{"compound": "Mg14ZrAl", "space_group": "P-6m2", "method": "r²SCAN", "mean atomic volume [Å^3/atom]": 22.0}
{"compound": "Au₃La₂Sr", "space_group": "Cmmm", "method": "r²SCAN", "mean atomic volume [Å^3/atom]": 27.1}